{"compound": "the aqueous equilibrium [Mn(H2O)6]²⁺ + C2H3O2⁻ ⇌ [Mn(C2H3O2)(H2O)4]⁺ + 2 H2O", "system": "ligand, in any protonation state: acetate", "method": "r2SCAN-D4/SMD//B3LYP-D4 with no outer waters", "remark": "the same calculation in ωB97M-V/SMD missed its lab check; the method's mean absolute error on like measurements is 8.8 log units", "log₁₀ K_bind (25 °C)": 6.9}
{"compound": "aqueous complexation reaction [Fe(H2O)6]3+ + CH5N = [Fe(CH5N)(H2O)5]3+ + H2O", "system": "ligand, in any protonation state: methylamine", "method": "ωB97M-V/SMD//B3LYP-D4 with no outer waters", "remark": "this method missed its lab check; the method's mean absolute error on like measurements is 8.1 log units", "log₁₀ K_bind (25 °C)": 6.6, "standard free energy of reaction (ΔG°_r, 25 °C) [kJ mol⁻¹]": -37.9}